Crystal, System, Functional, Result
gas-phase TS for protolytic formation of Si(NH₂)₄ from Si(NH₂)₃(OCH₃) and NH₃ with release of CH₃OH, singlet path, ωB97X-D3(BJ), r(H–O) for the bond being formed 1.28 Å; MBO(H···O) for the bond being formed 0.38
transition state of the gas-phase protolysis Ir(acac)(cod) + H2O2 → Ir(OOH)(cod) + Hacac, "singlet path; Hacac: acetylacetone (enol), acac: acetylacetonate, cod: 1,5-cyclooctadiene", ωB97X-D3(BJ), r(H–O) for the bond being formed 1.59 Å; MBO(H···O) for the bond being formed 0.12
the transition state of the gas-phase addition W((CH3)3CN)2(N(CH3)2)2 + CH3OH → W((CH3)3CNH)((CH3)3CN)(N(CH3)2)2(CH3O), singlet path, ωB97X-D3(BJ), breaking hydrogen–oxygen bond distance 1.22 Å; bond order (Mayer) of the H–O bond undergoing cleavage 0.47; r(W–O) for the bond being formed 2.42 Å; MBO(W···O) for the bond being formed 0.33; r(H–N) for the bond being formed 1.27 Å; MBO(H···N) for the bond being formed 0.43
the transition state of the gas-phase protolysis Pt(acac)2 + CH3CH(CH3)OH → Pt(CH3CH(CH3)O)(acac) + Hacac, "singlet path; Hacac: acetylacetone (enol), acac: acetylacetonate", ωB97X-D3(BJ), r(H–O) for the bond being formed 1.11 Å; MBO(H···O) for the bond being formed 0.60
the reactant complex of the gas-phase protolysis MoO2(acac)2 + CH3OH → MoO2(CH3O)(acac) + Hacac, "singlet; Hacac: acetylacetone (enol), acac: acetylacetonate", ωB97X-D3(BJ), hydrogen–oxygen distance for the bond that the reaction forms 1.89 Å; H–O Mayer BO (bond made in the reaction) 0.00
gas-phase TS for protolytic formation of Si(OCH₂CH₃)(OCH₃)₃ from Si(OCH₃)₄ and CH₃CH₂OH with release of CH₃OH, singlet path, ωB97X-D3(BJ), r(H–O) for the bond being formed 1.29 Å; MBO(H···O) for the bond being formed 0.36